| Formula | Symmetry | Functional | Static εr |
|---|---|---|---|
| orthorhombic barium strontium cadmium fluoride BaSrCdF6 | #44 | r²SCAN | 8.7 |
| monoclinic scandium sulfide Sc2S3 | #11 | r²SCAN | 16.2 |